Calculated properties

r2SCAN with spin–orbit coupling predicts that C22H14O3 (P-1) has a valence spin splitting of 0.00 meV, a valence spin splitting coefficient α of 0.00 eV Å, a conduction spin splitting of 0.00 meV and a conduction spin splitting coefficient α of 0.00 eV Å.

r2SCAN predicts that Pd6Cu5Se (palladium copper selenide) (Immm) has a states at the Fermi level per eV per atom of its element (Pd 4d) of 0.29, a states at the Fermi level per eV per atom of its element (Cu 3d) of 0.14 and a states at the Fermi level per eV per atom of its element (Se 4p) of 0.62.

r2SCAN+rVV10 gives C18H28CoF6O6 (P-1) a mean field temperature of 0.59 K, a Curie Weiss temperature of 0.59 K and a magnon bandwidth of 0.20 meV.

r2SCAN predicts that Ra3SeO6 (R-3) has a calculated least direct gap of 3.29 eV and a calculated band gap with spin-orbit coupling of 3.26 eV.